{"formula": "HI on Cl-precovered Rh(111) (7.0 Cl/nm²)", "case": "in-plane cell area 1.01 nm²", "xc": "optB88-vdW//rev-vdW-DF2", "remark": "the same calculation in rev-vdW-DF2 missed its lab check on clean surfaces; an adsorbed state may be short-lived", "surface binding energy of the adsorbate, Eb (negative if bound) [eV]": -0.43, "weakening of adsorption relative to the clean surface (positive if weaker) [eV]": 0.34}
{"formula": "HBr adsorbed on As-S dimer-terminated GaAs(100)-(2×2)", "case": "molecularly adsorbed at 0.78 per nm²", "xc": "ωB97M-V//r2SCAN+rVV10", "remark": "not checked against measurements", "adsorption energy, negative when adsorption is favourable [eV]": -0.35}
{"formula": "SiH2Cl2 adsorbed on the C6H6-precovered, Si-terminated C54-TiSi2(111) surface (1.7 C6H6/nm²)", "case": "in-plane cell area 1.82 nm²", "xc": "rev-vdW-DF2", "remark": "this method missed its lab check on clean surfaces; it may split as it lands", "surface binding energy of the adsorbate, Eb (negative if bound) [eV]": -0.71}
{"formula": "atomic F adsorbed on Al/Rh-terminated RhAl(110) precovered with 3.0 Cl per nm²", "case": "1.01 nm² cell", "xc": "rev-vdW-DF2", "remark": "this method missed its lab check on clean surfaces", "surface binding energy of the adsorbate, Eb (negative if bound) [eV]": -4.87, "weakening of adsorption relative to the clean surface (positive if weaker) [eV]": -0.15}
{"formula": "SiH4 adsorbed on Si-terminated CoSi2(111) precovered with 5.4 Co per nm²", "case": "in-plane cell area 1.12 nm²", "xc": "RPBE//rev-vdW-DF2", "remark": "the same calculation in rev-vdW-DF2 missed its lab check on clean surfaces; an adsorbed state may be short-lived; it may split as it lands", "surface binding energy of the adsorbate, Eb (negative if bound) [eV]": -1.14}
{"formula": "Al(C2H5)3 on Al-terminated RuAl(100) with a preadsorbed PF3 density of 1.9 × 10¹⁴ cm⁻²", "case": "in-plane cell area 1.07 nm²", "xc": "optB88-vdW//rev-vdW-DF2", "remark": "the same calculation in rev-vdW-DF2 missed its lab check on clean surfaces; an adsorbed state may be short-lived", "surface binding energy of the adsorbate, Eb (negative if bound) [eV]": -2.00, "weakening of adsorption relative to the clean surface (positive if weaker) [eV]": -0.31}
{"formula": "CO2 adsorbed on the hydroxylated monoclinic HfO2 (001) surface (7.6 bridging OH/nm²)", "case": "molecularly adsorbed at 0.95 per nm²", "xc": "rev-vdW-DF2//r2SCAN+rVV10", "remark": "not checked against measurements; a bond of the surface opens", "adsorption energy, negative when adsorption is favourable [eV]": -0.49}
{"formula": "N2H4 adsorbed on the Mo(110) surface precovered with 3.6 × 10^14 PF3/cm²", "case": "in-plane cell area 1.12 nm²", "xc": "optB88-vdW//rev-vdW-DF2", "remark": "the same calculation in rev-vdW-DF2 missed its lab check on clean surfaces", "surface binding energy of the adsorbate, Eb (negative if bound) [eV]": -2.36, "weakening of adsorption relative to the clean surface (positive if weaker) [eV]": -0.65}
{"formula": "SiH2(NEt2)2 adsorbed on Si(111), with one Cl on each top Si atom", "case": "molecularly adsorbed at 0.65 per nm²", "xc": "r2SCAN+rVV10", "remark": "not checked against measurements; the gap nearly closes, so it's sensitive to the cell and method", "adsorption energy, negative when adsorption is favourable [eV]": -0.56}
{"formula": "Ni(EtCp)2 adsorbed on Ni/Si-terminated NiSi(111) precovered with 2.6 N(CH3)2 per nm²", "case": "in-plane cell area 1.54 nm²", "xc": "r2SCAN+rVV10//rev-vdW-DF2", "remark": "the same calculation in rev-vdW-DF2 missed its lab check on clean surfaces", "surface binding energy of the adsorbate, Eb (negative if bound) [eV]": -1.42, "weakening of adsorption relative to the clean surface (positive if weaker) [eV]": 0.61}
{"formula": "Ir(C2H4)2(acac) on Ir(111) with 5.6 CO nm⁻² preadsorbed", "case": "1.61 nm² cell, acac: acetylacetonate", "xc": "RPBE//rev-vdW-DF2", "remark": "the same calculation in rev-vdW-DF2 missed its lab check on clean surfaces", "surface binding energy of the adsorbate, Eb (negative if bound) [eV]": 2.30}
{"formula": "AlI3* on Al/Sc-terminated Al3Sc(111) precovered with 8.6 Cl*/nm²", "case": "in-plane cell area 1.16 nm²", "xc": "r2SCAN+rVV10//rev-vdW-DF2", "remark": "the same calculation in rev-vdW-DF2 missed its lab check on clean surfaces", "surface binding energy of the adsorbate, Eb (negative if bound) [eV]": -0.83}
{"formula": "SiCl4 adsorbed on Si-terminated NbSi2(10-12) precovered with 6.5 Br per nm²", "case": "in-plane cell area 1.53 nm²", "xc": "rev-vdW-DF2", "remark": "this method missed its lab check on clean surfaces; the surface itself rearranges", "surface binding energy of the adsorbate, Eb (negative if bound) [eV]": -0.35, "weakening of adsorption relative to the clean surface (positive if weaker) [eV]": 0.05}
{"formula": "NH3 adsorbed on Ru(0001) precovered with 3.1 Me-amd per nm²", "case": "1.59 nm² cell, Me-amd: N,N'-dimethylacetamidinate", "xc": "RPBE//rev-vdW-DF2", "remark": "the same calculation in rev-vdW-DF2 missed its lab check on clean surfaces", "surface binding energy of the adsorbate, Eb (negative if bound) [eV]": 0.43}
{"formula": "atomic N on H/Ge(110) with a single H bonded to each top Ge atom", "case": "adsorbate surface density 0.74 × 10¹⁸ m⁻²", "xc": "HSE06-D3//r2SCAN+rVV10", "remark": "not checked against measurements; at best metastable, as a reacted form is lower in r2SCAN+rVV10; a bond of the surface opens", "adsorption energy, negative when adsorption is favourable [eV]": -2.83, "energy of adsorption from half an isolated N2 molecule [eV]": 2.07}
{"formula": "ZnEt2 adsorbed on GaN(0001), with H on three in four of the top Ga atoms", "case": "coverage 0.95 per nm², intact", "xc": "rev-vdW-DF2//r2SCAN+rVV10", "remark": "not checked against measurements; partly dissociated, with a bond stretched by over 18%; the slab has an unscreened polarization field; at best metastable, as a reacted form is lower in r2SCAN+rVV10; a bond of the surface opens", "adsorption energy, negative when adsorption is favourable [eV]": -1.07}